Computed values

According to HSE, K₂ScH₅ in #123 (at the lattice parameters of K₂AlH₅) has a calculated E_g of 3.27 eV.
At the HSE level, tetragonal perovskite KNbO₃ (uniaxial strain ∥ [001]: -4.5%) shows a calculated E_g of 2.86 eV.
According to N12-SX, SiC₂N₄ in #224 has a calculated E_g of 5.75 eV.
According to HSE, Si₃Ge₂Sn in #119 (at 2 GPa) has a calculated E_g of 0.71 eV.
According to PBEsol+DMFT, FeAs₂O in #26 (uniaxial strain ∥ [100]: -3.6%) has a calculated E_g of 0.96 eV.
At the r²SCAN level, HfZr₃Pd₂ in #99 (at 4 GPa) shows a calculated E_g of 0.00 eV.
At the WC level, BaPbCdO₂Cl₂ in #8 (at the lattice parameters of SrPbCdO₂Cl₂) shows a calculated E_g of 2.77 eV.
At the DD-RSH-CAM+SOC level, beta-K2SO4-type Ba₂SiO₄ shows a calculated E_g of 8.22 eV.
According to r²SCAN, Ba₂Au₂CoO₂Se₂ in #139 (at the lattice parameters of Ba₂Ag₂CoO₂Se₂) (remark: doubtful: the run may have ended in a false, metastable or unconverged electronic or spin state) has a calculated E_g of 0.00 eV.
According to HSE06+D3(BJ), Fe3CoS4 in I-42m has a calculated E_g of 0.00 eV.
At the AK13 level, Ge-III (applied [110]–[001] shear of +2.25%) shows a calculated E_g of 0.87 eV.
According to HSE, Cu₂SiS₃ in #44 has a calculated E_g of 1.22 eV. Experimentally, Cu2SiS3 (phase not stated) has a band gap of 2.56 eV.
According to HSE, CoNi₂Al₃ in #123 has a calculated E_g of 0.00 eV.
At the HSE level, Au₂AgZn in #123 shows a calculated E_g of 0.00 eV.
According to AM05, BaSb₂Al₂O₇ in #155 (uniaxial strain ∥ [11-20]: -2.4%) has a calculated E_g of 3.38 eV.
According to GGA-PBEsol, RhNiCu₂ in #225 (at the lattice parameters of RhNiZn₂) has a calculated E_g of 0.00 eV.